DFT results

When wurtzite aluminium phosphide is calculated with r²SCAN, the elastic constant (C11) is 164 GPa, the elastic constant (C12) is 61.6 GPa, the elastic constant (C13) is 44.1 GPa, the elastic constant (C33) is 186 GPa and the elastic constant (C44) is 41.0 GPa.

When titanium(IV) sulfide [P6₃mc] is calculated with r2SCAN and r2SCAN+rVV10, the static dielectric constant is 110. When TiS2 (P-3m1) is measured, the static permittivity is 80.1 (in the basal plane, lattice plus electronic part, without free carriers, infrared reflectivity).

We ran r2SCAN+U on Mn1 O6 Ta1 V1 [P3̄1c] (remark: has imaginary modes; without LO-TO splitting) and found that its highest zone-center phonon is 747 cm-1.

We ran HSE06+SOC on holes in Pd(NO3)2 [P21/c] and found that its Seebeck coefficient at 900 K (doping 1e+18 per cm³) is 809 μV/K, its Seebeck coefficient at 900 K (doping 1e+19 per cm³) is 610 μV/K, its Seebeck coefficient at 900 K (doping 1e+20 per cm³) is 412 μV/K and its Seebeck coefficient at 900 K (doping 1e+21 per cm³) is 211 μV/K.

We ran r²SCAN on Sr2CuO2Cl [R-3m] (at 300 K) and found that its median free path (heat carriers) is 18 nm, its median speed (heat carriers) is 2.1 km/s and its median lifetime (heat carriers) is 8.0 ps.

We ran r²SCAN on Ba1 O5 Rh1 Sr2 [Immm] and found that its highest mode slope is 13.7 cm-1/GPa, its highest mode Gruneisen parameter is 2.41, its least Gruneisen parameter of modes from 50 cm-1 is 0.7 and its bulk modulus is 117 GPa.

We ran r²SCAN on Cu6ZrWS8 [F-43m] and found that its rms displacement along one axis at 298 K (Cu) is 0.126 Å, its rms displacement along one axis at 298 K (Zr) is 0.079 Å, its rms displacement along one axis at 298 K (W) is 0.077 Å and its rms displacement along one axis at 298 K (S) is 0.100 Å.

When Ruddlesden–Popper Nd₂Ti₂O₅S₂ is calculated with r²SCAN (remark: 4f levels left out), the calculated band gap is 1.2 eV.